DFT results

We ran HSE06+D3(BJ) on a neutral S vacancy (site 1 of 4) in WMo2SnS8 [P-6m2] (48-atom cell) and found that its calculated max. energy gap near E_F is 0.530 eV and its calculated energy gap between occupied and unoccupied states is 0.530 eV.